Computed values

AM05 run on Ca2Ni4InSb3 (C222), Sr substituting for Ca, 1 in 6 finished: average DOS within approximately ±0.4 eV of the Fermi level = 0.578 states/eV per atom
HISS run on Sr2CaAu2 (P4/mbm), neutral Sr vacancy, 40-atom cell finished: average DOS within approximately ±0.4 eV of the Fermi level = 0.487 states/eV per atom
vdW-DF3-opt2 run on orthorhombic ReWS₄ (Pmmn, no. 59), atomically thin sheet, 1-layer finished: work function Φ = 4.66 eV
PBEsol run on spinel VMg₂O₄, chromium incorporated on the vanadium sublattice (Cr_V), 1 in every 4 substituted finished: substitution energy E_sub = 1.67 eV
r2SCAN+D3(BJ) run on monoclinic ordered Al₂Se₀.₅S₂.₅ (Cm, no. 8) finished: average volume per atom = 20.0 Å^3/atom
N12 run on Ba2Ni2Si3Ge (Pm) (remark: doubtful: it includes the strain energy of another functional's geometry) finished: mixing energy relative to BaNiGe₂ and BaNiSi₂ in the Cmcm structure = -10.29 meV per atom
r2SCAN run on CoFe (P-3m1), Au substituting for Co (site 2 of 3), 1 in 18 finished: average DOS within approximately ±0.4 eV of the Fermi level = 0.452 states/eV per atom, spin polarization around the Fermi energy = -47.26 %, total magnetic moment per cell = 83.3 Bohr magnetons, largest single-site spin moment (m_max) = 3.063 Bohr magnetons
HISS run on (101)-oriented tetragonal CoCu₂Br₄ surface (I4̄2m, no. 121), 4.9 Å thick film finished: calculated energy band gap = 3.78 eV